Simulation summary

r²SCAN, for its lowest face predicts that LiTaO2 (R-3m) has a surface formation energy per unit area of 1.22 J m-2 and an ionisation energy (IE) for this crystal face of 1.93 eV.